Task: estimate the PBE0-D3(BJ)//ωB97X-D3(BJ) result for the gas-phase proton-transfer reaction BBr₃ + (CH₃)₂NNH₂ → BBr₂NHN(CH₃)₂ + HBr (remark: the same calculation in ωB97M-V missed its lab check on activation energies).
Answer: activation enthalpy ΔH‡ at 298 K for the singlet pathway from isolated reactants -19.6 kJ mol⁻¹

Q: What does CCSD(T)//ωB97X-D3(BJ) give for the gas-phase proton-transfer reaction NbF₅ + PH₃ → Nb(PH₂)F₄ + HF (remark: the same calculation in ωB97M-V missed its lab check on activation energies; its basis overbinds saddles with such heavy atoms, so the barrier is probably too low)?
A: The activation enthalpy ΔH‡ at 298 K for the singlet pathway from isolated reactants is 118.6 kJ mol⁻¹.

Task: estimate the r²SCAN-D4//ωB97X-D3(BJ) result for the gas-phase protolysis Pt(CH3)(cod)(OH) + H2O → Pt(cod)(OH)2 + CH4 (cod: 1,5-cyclooctadiene) (remark: the same calculation in ωB97M-V missed its lab check on activation energies).
Answer: activation enthalpy ΔH‡ at 298 K for the singlet pathway from isolated reactants 142.5 kJ mol⁻¹

Task: estimate the PBE0-D3(BJ)//ωB97X-D3(BJ) result for the gas-phase reaction Hf(CH3CH(CH3)O)4 + SiH3NHSiH3 → Hf(CH3CH(CH3)O)3(N(SiH3)2) + CH3CH(CH3)OH (second reactant: a molecular model of an imide bridge; surface modeled: silicon nitride) (remark: not checked against measurements; the saddle lies below the separated products).
Answer: activation enthalpy ΔH‡ at 298 K for the singlet pathway from isolated reactants -8.2 kJ mol⁻¹

Task: estimate the r²SCAN-D4//ωB97X-D3(BJ) result for the gas-phase reaction CoCp(CO)2 + SiH(OSiH3)3 → CoH(CO)2 + Si(OSiH3)3(cyclo[CHCHCHCHCH]) (second reactant: a molecular model of a hydride; surface modeled: silica) (remark: not checked against measurements; the saddle lies below the separated products; spin-contaminated).
Answer: activation enthalpy ΔH‡ at 298 K for the singlet pathway from isolated reactants 197.4 kJ mol⁻¹

Q: What does PW6B95-D3(BJ)//ωB97X-D3(BJ) give for the gas-phase proton-transfer reaction MoCl₂F₂ + HF → MoClF₃ + HCl (remark: the same calculation in ωB97M-V missed its lab check on activation energies)?
A: The TS enthalpy relative to isolated reactants (triplet surface, T = 298 K) is 43.1 kJ mol⁻¹.

Q: What does ωB97M-V//ωB97X-D3(BJ) give for the oxidative addition Pt(CH₃)₂(CO)(g) + CH₃OH(g) → PtH(CH₃O)(CH₃)₂(CO)(g) (remark: this method missed its lab check on activation energies)?
A: The activation enthalpy ΔH‡ at 298 K for the singlet pathway from isolated reactants is 104.5 kJ mol⁻¹.

Q: What does PW6B95-D3(BJ)//ωB97X-D3(BJ) give for the gas-phase protolysis Ga(C2H5)2(OH) + H2O → Ga(C2H5)(OH)2 + C2H6 (remark: the same calculation in ωB97M-V missed its lab check on activation energies)?
A: The activation enthalpy ΔH‡ at 298 K for the singlet pathway from isolated reactants is 52.9 kJ mol⁻¹.

Q: What does PBE0-D3(BJ)//ωB97X-D3(BJ) give for the gas-phase proton-transfer reaction MoOCl₂I₂ + HI → MoOClI₃ + HCl (remark: the same calculation in ωB97M-V missed its lab check on activation energies)?
A: The activation enthalpy ΔH‡ at 298 K for the singlet pathway from isolated reactants is 26.8 kJ mol⁻¹.

Task: estimate the CCSD(T)//ωB97X-D3(BJ) result for the oxidative addition IrH(CO)₃(g) + SiH₂Cl₂(g) → IrH(SiH₂Cl)Cl(CO)₃(g) (remark: the same calculation in ωB97M-V missed its lab check on activation energies; its basis overbinds saddles with such heavy atoms, so the barrier is probably too low).
Answer: activation enthalpy ΔH‡ at 298 K for the singlet pathway from isolated reactants 55.8 kJ mol⁻¹

Q: What does PBE0-D3(BJ)//ωB97X-D3(BJ) give for the gas-phase abstraction Ru(MeCp)2 + NH2 → Ru(cyclo[C(CH2)CHCHCHCH])(MeCp) + NH3 (remark: the same calculation in ωB97M-V missed its lab check on activation energies)?
A: The enthalpy barrier at 298 K with respect to the free reactants on the doublet potential energy surface is 11.0 kJ mol⁻¹.

Q: What does PW6B95-D3(BJ)//ωB97X-D3(BJ) give for the gas-phase proton-transfer reaction AlH(CH₃)F + HF → AlHF₂ + CH₄ (remark: the same calculation in ωB97M-V missed its lab check on activation energies)?
A: The activation enthalpy ΔH‡ at 298 K for the singlet pathway from isolated reactants is -23.8 kJ mol⁻¹.

Task: estimate the CCSD(T)//ωB97X-D3(BJ) result for the gas-phase protolysis SiCl(OH)3 + H2O → Si(OH)4 + HCl (remark: the same calculation in ωB97M-V missed its lab check on activation energies; part of the path wasn't followed, so the barrier may be higher).
Answer: activation enthalpy ΔH‡ at 298 K for the singlet pathway from isolated reactants 53.2 kJ mol⁻¹

Task: estimate the PBE0-D3(BJ)//ωB97X-D3(BJ) result for the gas-phase oxygen transfer Rh(acac)(cod) + N2O → RhO(acac)(cod) + N2 (acac: acetylacetonate, cod: 1,5-cyclooctadiene) (remark: the same calculation in ωB97M-V missed its lab check on activation energies; spin-contaminated; a far lower saddle may exist).
Answer: activation enthalpy ΔH‡ at 298 K for the singlet pathway from isolated reactants 175.6 kJ mol⁻¹

Task: estimate the PW6B95-D3(BJ)//ωB97X-D3(BJ) result for the oxidative addition Mo(CH₂CHCHCH₂)₂(g) + H₂O(g) → MoH(CH₂CHCHCH₂)₂(OH)(g) (remark: the same calculation in ωB97M-V missed its lab check on activation energies).
Answer: TS enthalpy relative to isolated reactants (triplet surface, T = 298 K) 95.8 kJ mol⁻¹

Task: estimate the PBE0-D3(BJ)//ωB97X-D3(BJ) result for the gas-phase protolysis Ti(N(CH3)2)4 + (CH3)2NNH2 → Ti(CH3N(CH3)NH)(N(CH3)2)3 + HN(CH3)2 (remark: the same calculation in ωB97M-V missed its lab check on activation energies).
Answer: activation enthalpy ΔH‡ at 298 K for the singlet pathway from isolated reactants 29.5 kJ mol⁻¹